Simulation summary

When P substituting for Si at the (103)[010] symmetric tilt grain boundary in C11b MoSi2 (one solute atom per 0.99 nm²) is calculated with RPBE (remark: not checked against measurements), the segregation energy from a substitutional site in bulk MoSi2 (negative if bound) (most stable site) is 0.02 eV.